First-principles data

Q: What does HSE06+D3(BJ) give for InSiS3 (C2/m, no. 12)?
A: The computed band gap is 2.5 eV.

Q: What does HSE06 give for NiTeSe (Pmn21)?
A: The computed band gap is 0.0 eV.